Simulation summary

compound	space group	system	functional	remark	result
WSnO4	Pnna	+1.2% shear strain between [010] and [001]	DFT (r2SCAN)	-	electron effective mass 2.63 m_0
rhombohedral Ga2AlB2As5	R3m	R3m-type order, 20% pairs of dissimilar atoms	DFT (r2SCAN)	-	volume 19.1 Å³/atom
tetragonal TlLiHgTe2 (thallium lithium mercury telluride)	I-4m2	-	DFT (PBEsol)	-	c13 19.79 GPa; c33 54.25 GPa; c44 2.92 GPa; Poisson's ratio ν_H in the Hill approximation 0.380
hexagonal Hf2Co3Si (hafnium cobalt silicide)	P63/mmc	-	optB86b-vdW	doubtful: it includes the strain energy of another functional's geometry	E_f -0.66 eV/atom